DFT results

Sn5GeS3Se3, sheet by HSE06 (remark: doubtful: it includes the strain energy of another functional's geometry) → mixing energy relative to isostructural Sn2SSe and Ge2SSe sheets -4.346 meV atom⁻¹